{"formula": "ordered W0.5Mo0.5N", "sg": "#194", "xc": "PBE", "enthalpy of formation [eV atom⁻¹]": -0.25}
{"formula": "In2GaAlSb4", "sg": "#156", "xc": "PBE", "enthalpy of formation [eV atom⁻¹]": -0.11}
{"formula": "TbFeGa4", "sg": "#63", "xc": "PBE", "enthalpy of formation [eV atom⁻¹]": -0.39}
{"formula": "Al5InGa2N2As6", "sg": "#6", "xc": "PET-MAD-S 1.6 (machine-learned potential)", "enthalpy of formation [eV atom⁻¹]": -0.52}